transition-state theory on rev-vdW-DF2//r2SCAN+rVV10 (no better than guessing on published processes) gives the initial uptake of bis(ethylcyclopentadienyl)ruthenium after the inhibitor butylphosphonic acid (100 Pa; a layer with a one-molecule gap in each cell wherever it stays, which leaves SiOCH with none) on amorphous WO3 with 4.1 OH per nm² (a model of tungsten's native oxide) versus methylated amorphous SiO2 (a model of SiOCH), with 2.8 Si-CH3 and 1.4 OH per nm² (precursor pressure of 10 Pa) (remark: this method missed its lab check on sticking probabilities; first steps on ideal surfaces, not a film's selectivity; one patch of a glass that a learned potential made; the limits are for a further step that takes 1 s or no time; the slab may have a lower form; this approach missed its lab check on selectivity; uptake on SiOCH may be too high; uptake on oxidised W is rough) a lower limit of log10 of the uptake rate on oxidised W over that on SiOCH (150 °C) of 12.3 and a upper limit of log10 of the uptake rate on oxidised W over that on SiOCH (150 °C) of 15.3.